| formula | symmetry | case | theory | result |
|---|---|---|---|---|
| AlN | P63mc | ordered alloy with Zn on 1 of 8 Al sites, wurtzite structure, neutral Al7ZnN8 cell of symmetry P3m1, in tension along [0001], other stresses relaxed | r²SCAN | true tensile stress (at 15% tensile strain) 40.6 GPa; true tensile stress (at 15.6% tensile strain) 40.6 GPa; true tensile stress (at 15.9% tensile strain) 39.5 GPa |
| Si | Fd-3m | in tension along [210], other stresses relaxed | RPBE | true tensile stress (at 15% tensile strain) 16.9 GPa; true tensile stress (at 17.5% tensile strain) 18.3 GPa; true tensile stress (at 20% tensile strain) 19.0 GPa; true tensile stress (at 22.5% tensile strain) 19.1 GPa; true tensile stress (at 25% tensile strain) 18.9 GPa; true tensile stress (at 27.5% tensile strain) 18.4 GPa |